Computed values

Within DFT-r2SCAN, BiAgBa [P6₃/mmc] is found to have a magnetic moment of 0.00 μB/atom.

Within DFT-r2SCAN, titanite-type TaAlCaO₅ is found to have a magnetic moment of 0.00 μB/atom.

LiIrTe2 [P-3m1] was studied in DFT-r2SCAN, where its magnetic moment equals 0.00 μB/atom.

Within DFT-r2SCAN, CdZrMo2S6 [P63/m] is found to have a magnetic moment of 0.00 μB/atom.

In₃Ag₂CuY₃ [P6̄2m] was studied in DFT-r2SCAN, where its magnetic moment equals 0.00 μB/atom.

InCdAgS₃ [P2₁] was studied in DFT-r2SCAN, where its magnetic moment equals 0.00 μB/atom.

TaCdAsO₆ [P312] was studied in r2SCAN+rVV10, where its magnetic moment equals 0.00 μB/atom.

Within DFT-r2SCAN, K₂GeWO₆ [Fm3̄m] is found to have a magnetic moment of 0.00 μB/atom.

Cu3VSe4 [P-43m] was studied in r2SCAN+rVV10, where its magnetic moment equals 0.00 μB/atom.

La3C2O2 [I4/mmm] was studied in r2SCAN+rVV10, where its magnetic moment equals 0.00 μB/atom.

CoLaGe [Pnma] was studied in DFT-r2SCAN, where its magnetic moment equals 0.00 μB/atom.

sodium thiosulfate [Pnma] was studied in DFT-r2SCAN, where its magnetic moment equals 0.00 μB/atom.

TiLi₄S₄ [I222] was studied in r2SCAN+rVV10, where its magnetic moment equals 0.00 μB/atom.

Within r2SCAN+rVV10, CdPbTeO₆ [P3̄1c] is found to have a magnetic moment of 0.00 μB/atom.

Within optB86b-vdW, PbOF [P2/c] is found to have a magnetic moment of 0.00 μB/atom.

Within DFT-r2SCAN, Li6CaB8O16 [P2] is found to have a magnetic moment of 0.00 μB/atom.

ZnBePoTe [Pmn2₁] was studied in r2SCAN+rVV10, where its magnetic moment equals 0.00 μB/atom.

Ba₃RaO₄ [I4̄3m] was studied in DFT-r2SCAN, where its magnetic moment equals 0.00 μB/atom.

Within DFT-PBE, Au₃Ca₂ [Cmcm] is found to have a magnetic moment of 0.00 μB/atom.

HgN₂O₆ [Ccce] was studied in r2SCAN+rVV10, where its magnetic moment equals 0.00 μB/atom.

Within r2SCAN+rVV10, Sn₃SrS₄ [Cm] is found to have a magnetic moment of 0.00 μB/atom.

Within r2SCAN+rVV10, Y2OsHg [Fm-3m] is found to have a magnetic moment of 0.00 μB/atom.

V₂BaAs₂ [I4/mmm] was studied in DFT-r2SCAN, where its magnetic moment equals 0.00 μB/atom.

Within DFT-r2SCAN, Zn₂K₂O₃ [P2₁/c] is found to have a magnetic moment of 0.00 μB/atom.